Calculated properties

| Compound | Symmetry | Case | Method | Average distance d<sub>avg</sub> from Ba to the 7 nearest atoms [Å] | Average distance d<sub>avg</sub> from Sr to the 7 nearest atoms [Å] |
|---|---|---|---|---|---|
| BaSrCaIn<sub>2</sub>Sb<sub>4</sub> | #8 | 1/1 superlattice | r²SCAN | 3.618 | 3.559 |